Simulation summary

We ran r2SCAN on a neutral Al-site vacancy in ScInAl (space group P-6m2, no. 187) (36-atom cell, from the pure elements) (remark: doubtful) and found that its formation energy is 0.41 eV.
When a neutral Fe vacancy in Fe2PtAl3 (space group P4/mmm) (24-atom cell) is calculated with LDA, the density of states within about 0.4 eV of the Fermi level is 0.732 states/eV per atom, the net spin moment of the cell is 0.019 μB and the largest spin moment on one atom is 0.006 μB.